DFT results

r2SCAN+rVV10 predicts that orthorhombic PuCuNaTe3 (space group Cmcm) has a minimum copper–tellurium bond distance d_min of 2.59 Å, a minimum plutonium–tellurium bond distance d_min of 3.04 Å and a minimum sodium–tellurium bond distance d_min of 3.29 Å.
DFT (r2SCAN) predicts that orthorhombic Ga2ZnSrSi (space group Imm2) has a minimum gallium–silicon bond distance d_min of 2.46 Å, a minimum zinc–silicon bond distance d_min of 2.57 Å, a closest Ga–Ga contact distance of 2.58 Å and a minimum strontium–silicon bond distance d_min of 3.34 Å.
r2SCAN+rVV10 predicts that KLiCu2Cl4 (space group I222) has a minimum copper–chlorine bond distance d_min of 2.15 Å, a minimum lithium–chlorine bond distance d_min of 2.37 Å and a minimum potassium–chlorine bond distance d_min of 3.21 Å.
r2SCAN+U predicts that monoclinic GaFeCsF6 (space group C2) has a minimum gallium–fluorine bond distance d_min of 1.89 Å, a minimum iron–fluorine bond distance d_min of 2.07 Å and a minimum cesium–fluorine bond distance d_min of 2.98 Å.
r2SCAN+rVV10 predicts that orthorhombic SnHg2I2 (space group Cmmm) has a closest Hg–Hg contact distance of 2.81 Å, a minimum mercury–tin bond distance d_min of 2.87 Å and a minimum tin–iodine bond distance d_min of 3.12 Å.
DFT (r2SCAN) predicts that tetragonal AlTaHf2 (space group P4/mmm) has a minimum hafnium–tantalum bond distance d_min of 2.93 Å and a minimum hafnium–aluminum bond distance d_min of 2.95 Å.
DFT (r2SCAN) gives Ti5Mn2Ga (space group I4/mmm) a minimum titanium–manganese bond distance d_min of 2.55 Å, a minimum titanium–gallium bond distance d_min of 2.83 Å and a closest Ti–Ti contact distance of 2.83 Å.
DFT (r2SCAN) predicts that ZrRuRhSn (space group F-43m) has a minimum ruthenium–tin bond distance d_min of 2.80 Å, a minimum zirconium–rhodium bond distance d_min of 2.80 Å and a minimum zirconium–ruthenium bond distance d_min of 2.80 Å.
DFT (r2SCAN) predicts that TlAl3S5 (space group C2/m) has a minimum aluminum–sulfur bond distance d_min of 2.30 Å and a minimum thallium–sulfur bond distance d_min of 3.13 Å.
DFT (r2SCAN) gives tetragonal Pt6CoMn (space group P4/mmm) a minimum cobalt–platinum bond distance d_min of 2.73 Å, a closest Pt–Pt contact distance of 2.73 Å and a minimum manganese–platinum bond distance d_min of 2.75 Å.
r2SCAN+rVV10 gives orthorhombic Sn3MnSe4 (space group Cmmm) a minimum manganese–selenium bond distance d_min of 2.78 Å and a minimum tin–selenium bond distance d_min of 2.93 Å.
DFT (r2SCAN) predicts that YbFe4Ge2 (space group P42/mnm) has a minimum iron–germanium bond distance d_min of 2.44 Å and a minimum ytterbium–germanium bond distance d_min of 2.95 Å.
DFT (r2SCAN) gives Li2AgSn (space group F-43m) a minimum lithium–silver bond distance d_min of 2.83 Å, a closest Li–Li contact distance of 2.83 Å and a minimum lithium–tin bond distance d_min of 2.83 Å.
DFT (r2SCAN) gives rhombohedral IrLaBa2 (space group R3m) a minimum lanthanum–iridium bond distance d_min of 2.83 Å, a minimum barium–iridium bond distance d_min of 3.15 Å and a closest Ba–Ba contact distance of 4.39 Å.
r2SCAN+rVV10 gives monoclinic PuRbCs2Cl6 (space group P2_1/c) a minimum plutonium–chlorine bond distance d_min of 2.71 Å, a minimum rubidium–chlorine bond distance d_min of 3.14 Å and a minimum cesium–chlorine bond distance d_min of 3.44 Å.
r2SCAN+U gives monoclinic NpRb2O2Cl4 (space group C2/m) a minimum neptunium–oxygen bond distance d_min of 1.75 Å, a minimum neptunium–chlorine bond distance d_min of 2.67 Å and a minimum rubidium–oxygen bond distance d_min of 3.24 Å.
r2SCAN+U gives hexagonal SnMn3O8 (space group P6_3mc) a minimum manganese–oxygen bond distance d_min of 1.90 Å and a minimum tin–oxygen bond distance d_min of 2.02 Å.
r2SCAN+rVV10 predicts that Fr2PbTe2 (space group Ibam) has a minimum lead–tellurium bond distance d_min of 3.14 Å and a minimum francium–tellurium bond distance d_min of 3.89 Å.
DFT (r2SCAN) predicts that monoclinic WVCe2N6 (space group P2_1/c) has a minimum vanadium–nitrogen bond distance d_min of 1.96 Å, a minimum tungsten–nitrogen bond distance d_min of 2.00 Å and a minimum cerium–nitrogen bond distance d_min of 2.36 Å.
r2SCAN+rVV10 gives triclinic C18H18ClNO (space group P-1) a minimum hydrogen–nitrogen bond distance d_min of 1.03 Å, a minimum carbon–hydrogen bond distance d_min of 1.08 Å, a minimum carbon–oxygen bond distance d_min of 1.25 Å, a minimum carbon–nitrogen bond distance d_min of 1.34 Å, a closest C–C contact distance of 1.39 Å and a minimum carbon–chlorine bond distance d_min of 1.74 Å.
r2SCAN+rVV10 predicts that orthorhombic PaCoTlSe3 (space group Cmcm) has a minimum cobalt–selenium bond distance d_min of 2.42 Å, a minimum protactinium–selenium bond distance d_min of 2.79 Å and a minimum thallium–selenium bond distance d_min of 3.27 Å.
DFT (r2SCAN) gives tetragonal Pt6VTi (space group P4/mmm) a closest Pt–Pt contact distance of 2.76 Å, a minimum titanium–platinum bond distance d_min of 2.76 Å and a minimum vanadium–platinum bond distance d_min of 2.77 Å.
DFT (r2SCAN) predicts that monoclinic AuIrLa4 (space group P2_1/m) has a minimum lanthanum–iridium bond distance d_min of 2.77 Å and a minimum lanthanum–gold bond distance d_min of 3.02 Å.
DFT (r2SCAN) predicts that monoclinic Sn2In2Mg5 (space group C2/m) has a minimum magnesium–tin bond distance d_min of 3.02 Å and a minimum magnesium–indium bond distance d_min of 3.05 Å.
DFT (r2SCAN) gives hexagonal SnZrMg14 (space group P-6m2) a closest Mg–Mg contact distance of 3.10 Å, a minimum magnesium–zirconium bond distance d_min of 3.12 Å and a minimum magnesium–tin bond distance d_min of 3.13 Å.
r2SCAN+U predicts that tetragonal MnKClF2 (space group P4/mmm) has a minimum manganese–fluorine bond distance d_min of 2.12 Å, a minimum manganese–chlorine bond distance d_min of 2.54 Å and a minimum potassium–chlorine bond distance d_min of 3.00 Å.
r2SCAN+rVV10 predicts that monoclinic SnTh2Cs2Te6 (space group C2/m) has a minimum thorium–tellurium bond distance d_min of 3.13 Å, a minimum tin–tellurium bond distance d_min of 3.20 Å and a minimum cesium–tellurium bond distance d_min of 3.81 Å.
r2SCAN+rVV10 gives monoclinic Bi5Ba5Sb2 (space group C2/m) a minimum bismuth–antimony bond distance d_min of 3.06 Å, a closest Bi–Bi contact distance of 3.28 Å, a minimum barium–bismuth bond distance d_min of 3.53 Å and a minimum barium–antimony bond distance d_min of 3.57 Å.
r2SCAN+U gives hexagonal Mn4Sr3RaO12 (space group P-6m2) a minimum manganese–oxygen bond distance d_min of 1.89 Å, a minimum strontium–oxygen bond distance d_min of 2.73 Å and a minimum radium–oxygen bond distance d_min of 2.77 Å.
DFT (r2SCAN) gives rhombohedral GaZn3La4 (space group R-3m) a minimum lanthanum–zinc bond distance d_min of 3.21 Å and a minimum lanthanum–gallium bond distance d_min of 3.26 Å.
r2SCAN+rVV10 predicts that tetragonal LiRb5O2Se (space group P4/mmm) has a minimum lithium–oxygen bond distance d_min of 1.76 Å, a minimum rubidium–oxygen bond distance d_min of 2.77 Å and a minimum rubidium–selenium bond distance d_min of 3.58 Å.
DFT (r2SCAN) predicts that orthorhombic AlCu4Mn (space group Cmmm) has a closest Cu–Cu contact distance of 2.49 Å, a minimum copper–aluminum bond distance d_min of 2.54 Å and a minimum manganese–copper bond distance d_min of 2.54 Å.